Simulation summary

At the DFT-r2SCAN level, MgCd2Se2Te [Imm2, no. 44] shows a mean electron effective mass of 0.14 m_e. According to DFT-r2SCAN, Li2Eu2Te2HF [P-4m2, no. 115] (superlattice with a 1 + 1 repeat) has a net magnetic moment of 1.75 μB/atom.